First-principles data

1. stannic sulfide, neutral S-on-Sn antisite defect in a sheet, simulation box of 36 atoms: AM05 E_vac − E_VBM 6.6 eV
2. ordered In0.4Al0.6As (Imm2, #44): PBE+D3 CBM effective mass 0.07 m₀
3. FeNi(1 0 0) slab (C2/m, #12), film thickness 4.1 Å: EAM (force field) surface energy γ 1.6 J/m^2
4. titanium orthosilicate (C2/m, #12): PBEsol enthalpy of formation -2.9 eV per atom
5. titanium monosilicide (Cmmm, #65): PET-OMat-S (machine-learned potential) volume 15 A^3/atom
6. Zr2N (P42/mnm), (001) surface, 4.9 Å film: PET-MAD-S 1.6 (machine-learned potential) surface energy γ 2.4 J/m^2
7. Hf2SnS6 (P-1): rev-vdW-DF2 volume 23 A^3/atom
8. Fe2Mn(0001) slab (P-3m1, #164), film thickness 17.9 Å: PBEsol (remark: not the ground state; doubtful) near-Fermi-level density of states (DOS, window half-width ≈ 0.2 eV) 1.389 states/eV per atom, spin polarization near the Fermi level -8.97 %, largest single-site spin moment (m_max) 0.980 μ_B